Formula, Space group, System, Method, Remark, Result
PtYb, "Pm-3m, cubic", -, HSE06 hybrid DFT, doubtful, calculated smallest direct gap 0.545 eV
InCuIrHf, "F-43m, cubic", -, optPBE-vdW, without LO-TO splitting, highest zone-center phonon 154 cm-1
Ni4Pt4Fe5, "I4/m, tetragonal", -, DFT (PBEsol), -, formation energy -0.10 eV/atom
TaLaPb2O6, "C2/m, monoclinic", -, DFT (PBEsol), -, volume 15.3 Å³/atom
Co2Ni2Ru3, "R-3m, rhombohedral", -, MACE-MPA-0 (machine-learned potential), without LO-TO splitting, highest zone-center phonon 247 cm-1
Sb4SeTe5, "Imm2, orthorhombic", at 1.5 GPa, DFT-LDA, -, density of states within about 0.2 eV of the Fermi level 0.636 states/eV per atom
Zn3BeTeS3, "Imm2, orthorhombic", "Cm-type order, 42% pairs of dissimilar atoms", mBEEF, -, median energy of the optical transitions 6.456 eV
Ruddlesden–Popper Ti2Sr3O7, -, -, r2SCAN meta-GGA, -, electron effective mass 0.64 m_e